Computed values

When intermetallic WCu5 in P-62m (fixed WRu5 cell) is calculated with PBEsol, the DOS within ~0.2 eV of E_F is 0.431 states/eV per atom, the ħω_p (directional average) is 2.604 eV, the in-plane Drude plasma frequency is 2.467 eV, the mean ρ_0 × λ over crystal directions is 23.04 10⁻¹⁶ Ω m², the resistivity–mean free path product in the basal plane is 28.32 10⁻¹⁶ Ω m² and the ρ_0λ along c is 16.78 10⁻¹⁶ Ω m².
We ran MACE-MPA-0 (machine-learned potential) on the barium scandium oxide Ba3Sc4O9 in R-3 (remark: without LO-TO splitting) and found that its ω_max(Γ) is 686 1/cm.
When Mg2CdPd3Zn2 in Immm is calculated with r2SCAN, the ρ is 8.118 g/cc, the mean nearest-neighbour (NN) spacing is 2.689 Å, the unit-cell edge length a is 3.623 Å, the b is 4.132 Å, the lattice parameter c is 16.70 Å and the Mg–neighbour distance averaged over the 12 closest atoms is 2.818 Å.
When the indium bismuth selenide In2Bi2Se5 in P-3m1 ((0001) plane strained biaxially by -4.5%, remaining dimensions unchanged) is calculated with rVV10 (remark: without LO-TO splitting), the ω_max(Γ) is 181 1/cm.
When intermetallic VNi2Ag in P4/mmm is calculated with r2SCAN, the average volume per atom is 12.8 Å³/atom.
We ran r2SCAN on the magnesium lanthanum silver phosphide MgLaAgP2 in P3m1 (fixed MgLaAuP2 cell) and found that its mean nearest-neighbour (NN) spacing is 2.658 Å and its mean distance between the silver site and the 4 closest atoms is 2.609 Å.
When Cu2CdSiS2Te2 in Fmm2 (under an applied pressure of 2 GPa) is calculated with SG4, the average volume per atom is 22.0 Å³/atom.
We ran PBEsol on the lithium silver telluride LiAgTe in F-43m and found that its average volume per atom is 22.9 Å³/atom.
When intermetallic CoPd5 in P-62m (biaxially strained by +0.75% in the (10-10) plane) is calculated with PBEsol, the wavenumber of the lowest-lying optical phonon at the Brillouin zone centre (negative if imaginary) is 100.2 1/cm.
When intermetallic Ba4MgAl in P4/mmm is calculated with HSE06, the calculated band gap is 0.00 eV.
We ran HSEsol on Zn2N in Pnnm (on the lattice of Co2N) and found that its wavenumber of the lowest-lying optical phonon at the Brillouin zone centre (negative if imaginary) is -68.16 1/cm.
When BaLaCuS4 in I4mm is calculated with PBEsol, the incompressibility is 76 GPa.
When ordered Si0.125Ge0.875 in P-4m2 (under an applied pressure of 4 GPa) is calculated with LDA (remark: without LO-TO splitting), the ω_max(Γ) is 415 1/cm.
We ran PBEsol on Mg2Cd2S3Se in P3m1 and found that its calculated lowest direct band-gap energy E_dir is 1.327 eV.
We ran mBJ on Zn2SiGePAs3 in P1 and found that its hole effective mass (harmonic mean over directions) is 0.274 m₀.
When unstrained NiO (NaCl type, rhombohedrally distorted, R-3m) is measured, the ordered moment is 1.8 μB (for Ni). When the nickel oxide NiO in R-3m ([11-20] axis strained uniaxially by -0.75%) is calculated with PBEsol, the max. Γ phonon freq. (computed cell) is 431.6 1/cm, the maximum site-projected spin moment is 1.304 Bohr magnetons, the total energy per atom referenced to zero strain is 0.271 meV/atom and the uniaxial stress (+ tensile, − compressive) is -1.330 GPa.
When LaCu2Al in P63/mmc is calculated with PBEsol, the wavenumber of the lowest-lying optical phonon at the Brillouin zone centre (negative if imaginary) is 49.31 1/cm, the phonon-limited basal-plane resistivity at 300 K is 40.31 micro-ohm cm, the ρ_ph(300 K) along c is 144.7 micro-ohm cm, the λ_ep is 0.892 and the electron mean free path λ (300 K) is 3.768 nm.
We ran LDA on AuPS2 in Cm ([001] axis strained uniaxially by +1.6%) and found that its average volume per atom is 19.9 Å³/atom.
We ran r2SCAN on Ga3AlP3Sb in Amm2 (fixed Ga3AlAs3Sb cell) (remark: without LO-TO splitting) and found that its ω_max(Γ) is 348 1/cm.
When K3HF2 in P-3m1 is calculated with MS0 (remark: doubtful), the hole effective mass (harmonic mean over directions) is 4.590 m₀.
When NbWGe2Si2 in C2/m is calculated with HSE06, the DOS within ~0.2 eV of E_F is 0.226 states/eV per atom.
We ran HSE06 on AlBN2 in Pmc2_1 and found that its calculated lowest direct band-gap energy E_dir is 6.082 eV.
We ran optB86b-vdW on YSI in R-3m and found that its average volume per atom is 30.9 Å³/atom.
Measurements on ZnGeAs2 (I-42d) find a band gap of 1.15 eV (chalcopyrite, at Γ). We ran GW (G₀W₀@r2SCAN) on chalcopyrite ZnGeAs2 in I-42d and found that its calculated band gap is 1.16 eV.
When the titanium ruthenium tungsten nitride TiRuWN3 in P-6 is calculated with r2SCAN, the ρ_0λ along c is 7.933 10⁻¹⁶ Ω m².
When the yttrium hafnium zirconium antimonide Y4HfZr3Sb4 in C2/m is calculated with GAM, the DOS within ~0.4 eV of E_F is 0.918 states/eV per atom and the mixing energy relative to YZrSb and YHfSb in the I4/mmm structure is -1.122 meV/atom.
When Au3Li in P4/mmm is calculated with PBEsol, the ρ_0λ along c is 12.33 10⁻¹⁶ Ω m².
When intermetallic VCuGa2 in P4/mmm is calculated with HSE06, the ΔE_f is -0.24 eV per atom.
When unstrained Fe (Im-3m) is measured, the saturation moment per atom is 2.22 μB (from saturation magnetisation). When A15 Fe (biaxially strained by -1.2% in the (001) plane) is calculated with PBEsol, the total magnetic moment per atom is 2.01 μ_B/atom.
When Ba5Se4Te in I4/m is calculated with PBEsol, the static refractive index n(0) averaged over directions is 2.382.
We ran TASK on InAsO3 in R3m and found that its electron effective mass m* is 0.45 m₀.
When the barium zirconium titanium nitride Ba2ZrTiN4 in I-4 is calculated with mBJ, the calculated lowest direct band-gap energy E_dir is 2.890 eV.